Computed values

According to r2SCAN on r2SCAN+rVV10 geometries, a surface Ir atom (bonded to H and 9 Ir; 0.1 Å above the adsorbate-free surface's top heavy atom) beside the adsorbed product of the step Et* → CH2=CH2* + H* (earlier: Et is adsorbed alone) on Ir(111) (clean surface) (coverage 0.98 per nm²) (remark: the product may have lower forms) has a net Bader charge of the iridium atom in the ground state of -0.03 e and a Bader charge on Ir in the core-hole state, including the charge of the hole of -0.22 e.
At the r²SCAN level, Ir migration by the interstitial mechanism in HfN (space group Fm-3m) shows a net Bader charge of the Ir atom in the transition state of -0.39 e, a μ(Ir) at the transition state of 0 Bohr magnetons, a defect relaxation volume in the saddle-point configuration of 26.7 Å^3, a nearest iridium-nitrogen distance at the transition state of 2.03 Å and a nearest iridium-hafnium distance at the transition state of 2.25 Å.
At the r²SCAN level, Ir_i in amorphous AlN (charge +2, mean over cells' lowest sites) (remark: a learned potential made the glass; charge or spin leaves the guest in some cells) shows a Bader charge of Ir of -0.07 e and a net spin magnetization of 1 Bohr magnetons.
According to r²SCAN, an extra iridium atom in compacted amorphous SiO2 (charge +2, mean over cells' lowest sites) (remark: the glass is a bond-switching model) has a Bader charge of Ir of 1.10 e and a net spin magnetization of 1 Bohr magnetons.
According to r²SCAN, Ir diffusion via vacancies in hexagonal MoC (space group P-6m2, #187) (on C's site, paired with a vacancy of C) has a net Bader charge of the Ir atom in the transition state of -0.52 e, a μ(Ir) at the transition state of 0 Bohr magnetons, a defect relaxation volume in the saddle-point configuration of 16.3 Å^3, a nearest iridium-carbon distance at the transition state of 2.10 Å and a nearest iridium-molybdenum distance at the transition state of 2.28 Å.
According to r²SCAN, Ir migration by the interstitial mechanism in Ni3Si (space group Pm-3m) has a Bader charge on Ir in the most stable configuration of -0.86 e, a m_Ir, lowest-energy state of 0.06 Bohr magnetons, a relaxation volume in the lowest-energy state of 23.5 Å^3, a shortest Ir-Si distance in the lowest-energy state of 2.51 Å and a shortest Ir-Ni distance in the lowest-energy state of 2.54 Å.